DFT results

With PBEsol on HSE06 geometries, we obtain for a defect pair of a B atom occupying a Si lattice site and a C atom occupying an O lattice site in alpha-quartz silicon dioxide (space group P3₂21, trigonal) (charge state -1, total spin 1, approximate point group C1) a net spin on all the B atoms of 0.01 electrons, a net spin on all the C atoms of 1.60 electrons, a net spin on all the O atoms of 0.28 electrons and a net spin on all the Si atoms of 0.11 electrons.
With r²SCAN+rVV10 with PBEsol's Born charges and ε∞, we obtain for Al-substituted anatase TiO₂ with 4 Al on the Ti sublattice and 2 vacancies on the O sublattice per 12 f.u. (single quasirandom P1 supercell at zero stress, a ≤ b along the ideal anatase axes, single-domain state at 0 K with strain held fixed) (remark: this method missed its lab check) a lowest principal static permittivity of 12.8, a middle principal static permittivity of 14.5 and a highest principal static permittivity of 17.6.